First-principles data

Within DFT (PBEsol), Ti substituting for Co at the coincidence interface of Si-terminated CoSi2(111) with N-terminated WC-type TaN(0001) (one solute atom per 0.86 nm², matched at 7:12 surface cells, rotated by 10.9°, TaN strained by -2.2% and -2.2%) (remark: not checked against measurements; an idealized interface, with no sites tried inside the TaN; a lower structure may exist; the clean interface may be only metastable) is found to have a segregation energy from its most stable form, off the lattice sites beside an empty Co site, in bulk CoSi2 (negative if bound) (most stable site) of -2.65 eV. Within PBEsol ΔSCF on r2SCAN+rVV10 geometries, a Ga atom (in C2H6GaO; bonded to O and C, and to 2 O of the surface) of the adsorbed product of the step O-GaEt2* + H2O → O-GaEt(OH)* + C2H6 (earlier: GaEt3 binds at O-H and loses Et as C2H6) on hydroxylated rutile SnO2(110), with 4.7 terminal OH and 4.7 bridging OH per nm² (coverage 0.78 per nm²) (remark: not checked against measurements; the product may have lower forms) is found to have a Ga 2p3/2 core-level binding-energy shift relative to Ga bonded to 3 C in gaseous GaEt3 of -0.17 eV. Cu(Y) in cubic Y₂O₃ (charge -1, spin 1/2, on the Y site with 6 O at a mean 2.28 Å, about C1 symmetry, nucleus: Cu with 4 O at 1.96 to 2.13 Å, part of the defect and with the most spin) was studied in hybrid DFT (HSE06) (remark: transition-metal guests' couplings missed their lab check; much of the isotropic part may be the PAW potential's error; the orbital term is left out, and may be large), where its ⁶³Cu isotropic hyperfine constant equals -317 MHz. The Ge(Al)-Ge(Al) associate in wurtzite AlN (charge +1, spin 1/2, about Cs symmetry, nucleus: N with 3 Al at 1.87 to 1.91 Å and 1 Ge at 1.96 Å, 1.96 Å from the atom with the most spin) was studied in r2SCAN on HSE06 geometries (remark: this charge is never the stable one), where its e²Qq/h (¹⁴N) equals 1.52 MHz and its net unpaired spin inside the atomic Voronoi polyhedron equals 0.133 electrons. Within PW6B95-D3(BJ)//ωB97X-D3(BJ), the gas-phase reaction Hf(MeCp)2(CH3)2 + cyclo[CH2SiH2CH2SiH2] → Hf(CH2SiH2CH2SiH2(cyclo[CHCHCHCHC(CH3)]))(MeCp)(CH3)2 (second reactant: a molecular model of a carbosilane ring of two Si; surface modeled: a low-k organosilicate) (remark: not checked against measurements; another of the model's groups binds in the highest saddle, which may lie too low; part of the path wasn't followed, so the barrier may be higher) is found to have a H(TS) − H(separated reactants) at 298 K on the singlet (S = 0) surface of 194.2 kJ/mol. the reaction Ni(dmap)2* → Ni(dmap)* + dmap* on Ni/Si-terminated NiSi(111) precovered with 2.6 N(CH3)2 per nm² (1.54 nm² cell, dmap: 1-dimethylamino-2-propoxide) was studied in harmonic transition-state theory on rev-vdW-DF2 (remark: this method missed its lab check on clean surfaces' barriers; the layer rearranges into a higher form than its reference, and a lower one may exist; may be too fast, as any rise to the separated fragments isn't counted), where its log₁₀ of the forward rate constant kf (s⁻¹) at 200 °C equals 10.5, its log₁₀ of the forward rate constant kf (s⁻¹) at 300 °C equals 10.9 and its log₁₀ of the forward rate constant kf (s⁻¹) at 400 °C equals 11.1. S on Si's site with added H near the interface of SiO2 on Si0.75Ge0.25(001) strained to Si (Si₀.₇₅Ge₀.₂₅ side of interface 1, d = 3.9 Å) was studied in hybrid DFT (HSE06) (remark: one site in one model; one charge is only metastable; this method missed its lab check), where its Fermi level position above the Si₀.₇₅Ge₀.₂₅ VBM where the stable charge state changes between 0 and -1 equals 0.97 eV. Within r2SCAN-D4//ωB97X-D3(BJ), gaseous MoCl5(NiPr2) (name: pentachloro(diisopropylamido)molybdenum) (remark: not checked against measurements; this method's vertical and adiabatic electronic energies are in an impossible order, so at least one is poor; the ion is at best metastable) is found to have an adiabatic ionization potential with rearrangement of the cation of 8.46 eV. N on O's site next to interstitial H in MgO in Fm-3m (charge +1, spin 1/2, about Cs symmetry, nucleus: O with 6 Mg at 2.05 to 2.12 Å, 2.99 Å from the atom with the most spin, mean of 2 alike) was studied in hybrid DFT (HSE06), where its ¹⁷O isotropic hyperfine coupling constant equals -0.19 MHz, its anisotropic ¹⁷O hyperfine coupling constant b (A∥ = a + 2b) equals -2.01 MHz, its ¹⁷O quadrupole coupling constant equals -0.26 MHz, its η equals 0.50, its net unpaired spin inside the atomic Voronoi polyhedron equals 0.009 electrons and its net p-electron spin within the atom's projector augmented-wave sphere equals 0.009 electrons. The band of the O-H stretch of OH bonded to B and Hf (mixed with the O-H stretch of weakly hydrogen-bonded OH bonded to Si; one mode per cell) at the reacting site after the step B-O-H* + HfCl4 → B-O-HfCl3* + HCl (earlier: BCl3 binds at O-H and loses Cl as HCl, then H2O replaces the grafted group's Cl with OH, releasing HCl (twice)) on (101)-oriented alpha-cristobalite SiO₂ with 4.9 Q3 Si-OH surface sites per nm² (lateral cell size 1.6 nm²) was studied in rev-vdW-DF2 (remark: not checked against measurements; the product may have lower forms), where its out-of-plane IR intensity per cell equals 11 km/mol. the reaction SiH3CH3* → SiH2CH3* + H* on Si-terminated tetragonal MoSi2(112) precovered with 6.5 Br per nm² (1.24 nm² cell) was studied in harmonic transition-state theory on rev-vdW-DF2 (remark: this method missed its lab check on clean surfaces' barriers; the layer has a lower arrangement that the search missed; the surface itself rearranges; the layer rearranges into a higher form than its reference, and a lower one may exist), where its log10 of the reactive uptake coefficient at 300 °C, excluding site blocking by the layer equals -12.0. Within G0W0@ωB97X-D3(BJ)//ωB97X-D3(BJ), gaseous In(O2CH)3 (name: tris(formato)indium) is found to have an EB of occupied level 1 (numbered from the HOMO, degenerate levels grouped) of 11.6 eV.